DFT results

According to r2SCAN with the gap of HSE06, with independent particles, titanium diphosphate (TiP2O7) in Pa-3 has a film extinction coefficient at 193 nm of 0.52 and a film RI at 193 nm of 1.43.
At the r2SCAN with the gap of HSE06, with independent particles level, Pt4SeS3 in P2 shows a film extinction coefficient at 193 nm of 1.92 and a film RI at 193 nm of 2.23.
At the r2SCAN with the gap of HSE06, with independent particles level, spinel zinc rhodate shows a film extinction coefficient at 193 nm of 0.37 and a film RI at 193 nm of 2.98.
At the r2SCAN with the gap of HSE06, with independent particles level, SnHfO3 in R-3 shows a film extinction coefficient at 193 nm of 0.92 and a film RI at 193 nm of 2.20.
According to r2SCAN with the gap of HSE06, with independent particles, Nb2Sn2Ti2GaScO16 in P2 has a film extinction coefficient at 193 nm of 1.21 and a film RI at 193 nm of 2.34.
According to r2SCAN, with independent particles, SnInPt4Th2 in P-3m1 has a film extinction coefficient at 193 nm of 2.35, a film RI at 193 nm of 1.84 and a thickness needed to block 193 nm light to OD 3 of 45 nm.
According to r2SCAN+U with the gap of HSE06, with independent particles, Nb2Ni4O9 in Pnna has a film extinction coefficient at 193 nm of 1.11 and a film RI at 193 nm of 2.41.
At the r2SCAN, with independent particles level, Al3Ru in I4/mmm shows a film extinction coefficient at 193 nm of 3.00, a film RI at 193 nm of 1.91 and a thickness needed to block 193 nm light to OD 3 of 35 nm.
According to r2SCAN, with independent particles, BaMgGe in P4/nmm has a film extinction coefficient at 193 nm of 1.85 and a film RI at 193 nm of 0.72.
According to r2SCAN with the gap of HSE06, with independent particles, SiSeS in P3221 has a film extinction coefficient at 193 nm of 1.12 and a film RI at 193 nm of 2.28.
At the r2SCAN+rVV10 with the gap of HSE06, with independent particles level, BiNaO2 in C2/c shows a film extinction coefficient at 193 nm of 1.43 and a film RI at 193 nm of 2.07.
According to r2SCAN, with independent particles, lanthanum carbide (LaC2) in Immm has a film extinction coefficient at 193 nm of 1.52 and a film RI at 193 nm of 2.01.
At the r2SCAN with the gap of HSE06, with independent particles level, Y4Ba3O9 in R32 shows a film extinction coefficient at 193 nm of 0.39 and a film RI at 193 nm of 2.46.
According to r2SCAN+D4 with the gap of HSE06, with independent particles, Li4H2Te3 in P-3m1 has a film extinction coefficient at 193 nm of 1.65 and a film RI at 193 nm of 2.30.
At the r2SCAN+rVV10 with the gap of HSE06, with independent particles level, Ge3SiH4 in P3m1 shows a film extinction coefficient at 193 nm of 1.36 and a film RI at 193 nm of 1.91.
According to r2SCAN+rVV10 with the gap of HSE06, with independent particles, Sb2O2ClF in P-1 has a film extinction coefficient at 193 nm of 1.20 and a film RI at 193 nm of 2.27.